Calculated properties

r²SCAN run on Pd2CuSn4 [C2/m, no. 12] finished: average volume per atom = 20.9 Å^3/atom
AM05 run on In3GaAl2Sb6 [C222] finished: calculated electronic band gap = 0.24 eV
r²SCAN run on Ti8NiHg3 [P4/mmm, no. 123] finished: density of states N(E) averaged over approximately EF ± 0.4 eV = 0.879 states/eV per atom
r²SCAN+rVV10 run on tin ditelluride (SnTe2) [P63mc, no. 186], ε_biax = -2% in the (0001) plane finished: density of states N(E) averaged over approximately EF ± 0.2 eV = 0.362 states/eV per atom, strain energy per atom = 5.019 meV per atom, mean biaxial stress (tension positive) = -1.201 GPa
PBEsol run on CsNaMgPb [Ama2, no. 40], under uniaxial strain of +1.5% in the [001] direction (remark: doubtful: the average over energy may be far from the value at the Fermi level itself, and can even change the other way) finished: density of states N(E) averaged over approximately EF ± 0.2 eV = 0.400 states/eV per atom
r²SCAN+rVV10+SOC run on La3Ni2S6 [I4/mmm, no. 139], ε_biax = +1.2% in the (001) plane finished: average volume per atom = 22.0 Å^3/atom
PBEsol run on Ta6NbMo5 [Immm] finished: ΔHf = -0.15 eV/atom
PBEsol run on Fe7Pt [P4/mmm, no. 123] finished: density of states N(E) averaged over approximately EF ± 0.2 eV = 0.748 states/eV per atom, spin polarization around the Fermi energy = -12.66 %, largest on-site spin moment = 2.599 μB
PBEsol run on Ti2Mo2Ru [I4/mmm, no. 139] finished: ΔHf = -0.43 eV/atom
PET-OMat-S (machine-learned potential) run on CuAg3Au3In5 [P3m1, no. 156] finished: Voigt–Reuss–Hill shear modulus = 14.82 GPa, Hill-averaged Young's modulus = 41.16 GPa, second-order elastic constant C11 = 72.56 GPa, second-order elastic constant C12 = 51.77 GPa, second-order elastic constant C13 = 51.26 GPa, second-order elastic constant C33 = 109.3 GPa
MS-B86bl run on Ir4Sb4TeS3 [R3, no. 146], in the Ir4Bi4TeS3 lattice finished: direction-averaged hole mass mh (harmonic mean) = 0.446 m0, median photon energy of the optical transitions = 3.259 eV
r²SCAN+rVV10 run on C18H10S4 [P-1], at 4 GPa finished: electron effective mass = 0.72 m0
HSE06 run on Y4SnPTe2 [P2/m], P2/m order with 46% unlike pairs finished: calculated electronic band gap = 0.00 eV
r²SCAN run on K2HfPoO6 [Fm-3m, no. 225] finished: electron effective mass = 0.35 m0
AM05 run on Ba2CoAuN2 [Pmmm, no. 47] finished: magnetization M = 0.00 Bohr magnetons per atom
HSE06+D3(BJ) run on Hf2Pt3S5Se5 [P3m1, no. 156] finished: calculated electronic band gap = 0.36 eV